Simulation summary

glassy B2O3-CaO (molar ratio 34.2:65.8) / r²SCAN+rVV10 (remark: a learned potential made the glass) / mass density (ρ) 2.770 g/cm³ / Young's modulus 62.972 GPa / average coordination number of the cations 4.846 / mean bond length 2.067 Å / ΔE_form -3.010 eV/atom
amorphous Si54N46 at 2.952 g/cm³ / r²SCAN+rVV10 (remark: a learned potential made the glass; this method failed its lab check; its conductivities tend to be low) / harmonic (Allen-Feldman) thermal conductivity at 100 K 0.482 W/m-K / harmonic (Allen-Feldman) thermal conductivity at 150 K 0.756 W/m-K / harmonic (Allen-Feldman) thermal conductivity at 200 K 0.954 W/m-K / harmonic (Allen-Feldman) thermal conductivity at 250 K 1.09 W/m-K / harmonic (Allen-Feldman) thermal conductivity at 400 K 1.32 W/m-K / harmonic (Allen-Feldman) thermal conductivity at 500 K 1.40 W/m-K
glassy SiO2-MgO (molar ratio 56:44) / r2SCAN meta-GGA (remark: a learned potential made the glass) / εs 6.704
glassy Ga40O60, F-for-O substitution (F_O), site mean, εF = ε_VBM, chemical potentials taken from the total energies of the F2 and O2 molecules / r2SCAN meta-GGA (remark: the same calculation in HSE06 failed its lab check; a learned potential made the glass) / formation energy in charge state +1 -2.45 eV / formation energy in charge state -1 3.82 eV
glassy SiO2-ZrO2-La2O3 (molar ratio 85.1:12.3:2.6) / r²SCAN+rVV10 (remark: a learned potential made the glass) / harmonic heat capacity at 100 K 0.238 J g⁻¹ K⁻¹ / harmonic heat capacity at 150 K 0.364 J g⁻¹ K⁻¹ / harmonic heat capacity at 200 K 0.469 J g⁻¹ K⁻¹ / harmonic heat capacity at 250 K 0.557 J g⁻¹ K⁻¹ / harmonic heat capacity at 300 K 0.630 J g⁻¹ K⁻¹ / harmonic heat capacity at 400 K 0.740 J g⁻¹ K⁻¹
melt-quenched amorphous Mo55Zr38Hf7 / r2SCAN meta-GGA (remark: a learned potential made the glass) / mass density (ρ) 8.722 g/cm³ / average CN 12.703 / mean bond length 3.030 Å / ΔE_form 0.167 eV/atom
amorphous C38H33Si29 at 2.379 g/cm³ / r2SCAN meta-GGA (remark: a learned potential made the glass) / εs 7.474
glassy As20Se80 / r²SCAN with HSE06's shift (remark: a learned potential made the glass) / optical constant n at 1550 nm 2.728